Simulation summary

Pd2Ni3, (100) film, about 7 Å thick ({211} on the underlying cubic axes), with Au for the outermost Pd
functional: PBEsol
work function: 5.13 eV

hafnium telluride HfTe₂ in P-3m1, 2D form, 4-layer
functional: SCAN
work function: 4.85 eV

BiGeSbSe₄ in R3m, 2D form, 1-layer-thick film
functional: rev-vdW-DF2
remark: doubtful
work function: 5.85 eV

CHfNTi(11-20) surface in R3m, 7.8 Å slab
functional: r2SCAN
work function: 3.18 eV

fluorite-type H₂La(111) surface, 9.7 Å slab
functional: WC
work function: 2.47 eV

calcium nitride CaN₂ in I4/mmm, (100)-oriented surface, 7.1 Å slab
functional: r²SCAN+D4
work function: 2.47 eV

calcium palladium phosphide CaPd₂P₂ in I4/mmm, (100)-oriented surface, 8.2 Å slab
functional: r²SCAN+rVV10
work function: 4.15 eV

copper tin oxide CuSnO₂ in P4mm, 2D form, 2-layer
functional: optB86b-vdW
work function: 5.40 eV